trigonal ScGaS3 in P3m1 (P = 0.5 GPa) was studied in PBE+D3(BJ), where its lowest optical phonon frequency at Γ (imaginary shown as negative) equals 56.10 cm-1, its orientationally averaged electronic relative permittivity εr,∞ equals 7.098 and its isotropically averaged refractive index n(λ → ∞) equals 2.664.
Within r2SCAN meta-GGA, rhombohedral ordered Cd0.5Zn0.5S0.5Se0.5 in R3m (biaxially strained by +1% in the (0001) plane) is found to have a lowest optical phonon frequency at Γ (imaginary shown as negative) of 47.61 cm-1.
Within SevenNet-0+D3(BJ) (machine-learned potential), rhombohedral ordered Ga0.8Al0.2P in R3m is found to have a lowest optical phonon frequency at Γ (imaginary shown as negative) of 46.19 cm-1.
Within r2SCAN meta-GGA, sphalerite-type CdTe (biaxially strained by +0.75% in the (001) plane) is found to have a lowest optical phonon frequency at Γ (imaginary shown as negative) of 135.0 cm-1.
tetragonal ordered Zr0.5Ti0.5O2 in I-4m2 (biaxially strained by -1% in the (001) plane) was studied in DFT (PBE), where its lowest optical phonon frequency at Γ (imaginary shown as negative) equals -128.7 cm-1 and its orientationally averaged electronic relative permittivity εr,∞ equals 5.564.
C40 TaSi2 in P6_222 was studied in DFT (PBEsol), where its lowest optical phonon frequency at Γ (imaginary shown as negative) equals 108.9 cm-1.
Within PET-MAD-S 1.6 (machine-learned potential), orthorhombic GeSb2Se2Te2 in Imm2 is found to have a lowest optical phonon frequency at Γ (imaginary shown as negative) of -107.3 cm-1.
Within PET-MAD-S 1.6 (machine-learned potential), Ge3Si in P-4m2 (-2% biaxial strain in the (100) plane) is found to have a lowest optical phonon frequency at Γ (imaginary shown as negative) of 91.33 cm-1.
Within PET-OMat-S+D3(BJ) (machine-learned potential), monoclinic ordered Hf0.5Zr0.5Cl4 in P2 is found to have a lowest optical phonon frequency at Γ (imaginary shown as negative) of 41.14 cm-1.
Within DFT-LDA, an ultrathin sheet of HfS2 is found to have a lowest optical phonon frequency at Γ (imaginary shown as negative) of 155.3 cm-1.
cubic ZrSiO4 in F-43m was studied in DFT (PBEsol), where its lowest optical phonon frequency at Γ (imaginary shown as negative) equals 48.68 cm-1, its orientationally averaged electronic relative permittivity εr,∞ equals 2.317, its isotropically averaged refractive index n(λ → ∞) equals 1.522 and its refractive index difference ne − no equals 0.000. In the lab, ZrSiO4 (zircon, I41/amd) shows an electronic permittivity of 3.84 (above 10^12 Hz), a refractive index of 1.925 (at 589 nm) and a size of the birefringence of 0.059 (high-type zircon).
Within r2SCAN meta-GGA, trigonal Al3NPAs in P3m1 (biaxially strained by +1% in the (0001) plane) is found to have a lowest optical phonon frequency at Γ (imaginary shown as negative) of 87.37 cm-1.
trigonal Al3As2Sb in P3m1 (biaxially strained by -1.5% in the (11-20) plane) was studied in DFT (PBE), where its lowest optical phonon frequency at Γ (imaginary shown as negative) equals 50.46 cm-1.
Within SevenNet-0+D3(BJ) (machine-learned potential), TiSiN2O in Cc is found to have a lowest optical phonon frequency at Γ (imaginary shown as negative) of 136.1 cm-1.
α-Pt2Si was studied in DFT (PBE), where its lowest optical phonon frequency at Γ (imaginary shown as negative) equals 132.8 cm-1.
Within MACE-MPA-0 (machine-learned potential), monoclinic ordered NiSi0.25Ge0.75 in Cm is found to have a lowest optical phonon frequency at Γ (imaginary shown as negative) of 90.05 cm-1.
Within DFT-LDA, trigonal Te in P3_121 is found to have a lowest optical phonon frequency at Γ (imaginary shown as negative) of 78.22 cm-1.
Within MACE-MPA-0 (machine-learned potential), rhombohedral KCu3O2 in R-3m is found to have a lowest optical phonon frequency at Γ (imaginary shown as negative) of 61.30 cm-1.
Within PET-MAD-S 1.6 (machine-learned potential), orthorhombic WMo2Si6 in C222 (under uniaxial strain of +1% in the [100] direction) is found to have a lowest optical phonon frequency at Γ (imaginary shown as negative) of 162.9 cm-1.
Within PET-OMat-S+D3(BJ) (machine-learned potential), Cu2PbSnSe4 in I-4 is found to have a lowest optical phonon frequency at Γ (imaginary shown as negative) of 17.56 cm-1.
rhombohedral Ru2Co2PdSi10 in R3m was studied in MACE-MPA-0 (machine-learned potential), where its lowest optical phonon frequency at Γ (imaginary shown as negative) equals 44.89 cm-1.
orthorhombic Si3GeSn2 in F222 was studied in MACE-MPA-0 (machine-learned potential), where its lowest optical phonon frequency at Γ (imaginary shown as negative) equals 35.42 cm-1.
Within rVV10, hexagonal AlN in P-6m2 is found to have a lowest optical phonon frequency at Γ (imaginary shown as negative) of -116.8 cm-1.
Within SevenNet-l3i5 (machine-learned potential), MoSi2-type Hf2Cu in I4/mmm (biaxially strained by +0.8% in the (001) plane) is found to have a lowest optical phonon frequency at Γ (imaginary shown as negative) of 95.51 cm-1.
monoclinic TiPt2NiSi4 in Pm was studied in MACE-MPA-0 (machine-learned potential), where its lowest optical phonon frequency at Γ (imaginary shown as negative) equals 65.82 cm-1.
Within MACE-MPA-0 (machine-learned potential), monoclinic ordered Mg0.375Zn0.625Se in Pm is found to have a lowest optical phonon frequency at Γ (imaginary shown as negative) of 50.39 cm-1.
An ultrathin sheet of ordered Mg0.5Cd0.5I2 was studied in DFT (PBEsol), where its lowest optical phonon frequency at Γ (imaginary shown as negative) equals 45.43 cm-1.
rhombohedral Co3PtSi4 in R3 was studied in PET-OMat-S (machine-learned potential), where its lowest optical phonon frequency at Γ (imaginary shown as negative) equals 99.38 cm-1.
Within non-SCC DFTB+LJ (tight binding), a sheet of BN (+1.5% biaxial strain in its plane) is found to have a lowest optical phonon frequency at Γ (imaginary shown as negative) of 710.0 cm-1.
orthorhombic Ge2CO6 in C222 was studied in SevenNet-l3i5 (machine-learned potential), where its lowest optical phonon frequency at Γ (imaginary shown as negative) equals -146.3 cm-1.
tetragonal Ca3MnO4 in P4/mmm was studied in DFT (PBEsol) (remark: not the ground state), where its lowest optical phonon frequency at Γ (imaginary shown as negative) equals -119.9 cm-1.
rock-salt LiH (under uniaxial strain of +1.5% in the [110] direction) was studied in DFT (PBE), where its lowest optical phonon frequency at Γ (imaginary shown as negative) equals 555.0 cm-1.